DFT-HSE06 predicts that Mo on the Ge site in rutile GeO2 (P42/mnm) (charge +1, spin 1/2, about D2h symmetry, nucleus: Mo with 6 O at 1.92 to 1.94 Å, part of the defect and with the most spin) (remark: transition-metal guests' couplings missed their lab check; the orbital term is left out, and may be large) has a principal value of A(⁹⁵Mo) smallest in magnitude of 18.0 MHz, a ⁹⁵Mo principal hyperfine coupling constant of intermediate magnitude of 31.8 MHz, a ⁹⁵Mo hyperfine A-tensor eigenvalue with the largest absolute value of 128 MHz and a core contribution to the Fermi contact term of ⁹⁵Mo of 18.9 MHz.